{"compound": "HfGeSnSiO8", "space_group": "I-4m2", "method": "PBEsol", "remark": "doubtful: the cell and its end members may not have kept one structure", "mixing enthalpy with respect to I-4m2 HfGeSi2O8 and I-4m2 HfGeSn2O8 [meV/atom]": -54.24}